Crystal & Space group & Method & Result & expt. \\
\hline
P1 Sc1 Se4 Th2 & C2/c & r2SCAN+rVV10 & density 7.07 g/cm³; energy above competing phases 76 meV/atom; cohesive energy 5.79 eV/atom & - \\
O2 Pd1 & P6₃mc & optB86b-vdW & density 6.60 g/cm³; energy above competing phases 15 meV/atom & O2 Pd1 (rutile, P42/mnm): density 7.44 g/cm³ (powder, pycnometric) \\
Al1 F6 Sc1 & Fm3̄m & r²SCAN & density 2.78 g/cm³; energy above competing phases -2 meV/atom; cohesive energy 5.68 eV/atom & - \\
Co2V3O5(OH)3 & R3 & r²SCAN & density 4.50 g/cm³; energy above competing phases 73 meV/atom; cohesive energy 5.12 eV/atom & - \\
Re5 S2 Ta8 W3 & P4mm & r2SCAN+rVV10 & density 17.15 g/cm³; energy above competing phases 96 meV/atom; cohesive energy 8.12 eV/atom; states at Fermi level 0.41 per eV per atom & - \\
Heusler MgNi₂Sn & - & PBEsol & density 7.65 g/cm³; states at Fermi level 0.49 per eV per atom & - \\
Ca1 Ir1 Y2 & Pnma & r²SCAN & density 6.18 g/cm³; energy above competing phases 89 meV/atom; cohesive energy 4.85 eV/atom; states at Fermi level 0.85 per eV per atom & - \\
CaSO4 & P6222 & r²SCAN & density 2.55 g/cm³; energy above competing phases 13 meV/atom; cohesive energy 5.11 eV/atom & density 2.5 g/cm³ (α-anhydrite III); CaSO4 (Cmcm): cohesive energy 2887.8 kJ/mol, or 4.9883 eV per atom (298.15 K, enthalpy of atomisation at 298 K) \\
B6 Yb1 & Pm3̄m & r²SCAN & density 5.69 g/cm³; energy above competing phases -70 meV/atom; cohesive energy 6.09 eV/atom; states at Fermi level 0.25 per eV per atom & density 5.57 g/cm³ (cubic) \\
YCrO3 & Pnma & r²SCAN & density 5.75 g/cm³; energy above competing phases -58 meV/atom; cohesive energy 6.44 eV/atom & density 5.746 g/cm³ (perovskite, from unit-cell volume) \\
Cl1 O2 Pa1 & Cmcm & r2SCAN+rVV10 & density 6.35 g/cm³; energy above competing phases -28 meV/atom; cohesive energy 6.88 eV/atom & - \\
HfOs₂ Laves phase & - & PBE & density 18.44 g/cm³; energy above competing phases 54 meV/atom; cohesive energy 8.13 eV/atom; states at Fermi level 0.90 per eV per atom & - \\
Al1 Mg1 Mn2 Ni4 & P4/mmm & r²SCAN & density 6.62 g/cm³; cohesive energy 4.15 eV/atom; states at Fermi level 0.541 per eV per atom & - \\
Co1 In5 Yb1 & P4/mmm & r²SCAN & density 8.73 g/cm³; energy above competing phases 2 meV/atom; cohesive energy 2.96 eV/atom; states at Fermi level 0.43 per eV per atom & - \\
Ca1 O3 Sc1 & Pnma & r²SCAN & density 3.52 g/cm³; energy above competing phases 196 meV/atom; cohesive energy 5.96 eV/atom & - \\
IrTeBr & P-3m1 & r2SCAN+D4 & density 8.72 g/cm³; energy above competing phases 32 meV/atom & - \\
Ga1 Hf1 S3 & P3m1 & r2SCAN+rVV10 & density 5.15 g/cm³; energy above competing phases 3 meV/atom; cohesive energy 5.18 eV/atom & - \\
Cl6 K2 Pb1 & P2₁/c & r2SCAN+rVV10 & density 3.27 g/cm³; energy above competing phases -23 meV/atom; cohesive energy 3.02 eV/atom & - \\
F13 Fe4 Tl3 & I4/mmm & r²SCAN & density 6.67 g/cm³; cohesive energy 4.12 eV/atom; states at Fermi level 1.00 per eV per atom & - \\
Lu2In2Hf3O12 & P1 & PBE & density 9.02 g/cm³; energy above competing phases 31 meV/atom; cohesive energy 6.62 eV/atom & - \\
C1 Mg1 N2 & P6₃/mmc & r²SCAN & density 2.46 g/cm³; cohesive energy 5.48 eV/atom & - \\
Co3 Na1 S4 & P3̄m1 & r²SCAN & density 4.04 g/cm³; cohesive energy 4.04 eV/atom & - \\
Ca1 Cr1 F6 & R3̄ & r2SCAN+U & density 2.99 g/cm³; energy above competing phases -20 meV/atom & - \\
HfPdGe & P-62m & r²SCAN & density 11.75 g/cm³; energy above competing phases 37 meV/atom; cohesive energy 5.60 eV/atom; states at Fermi level 0.25 per eV per atom & - \\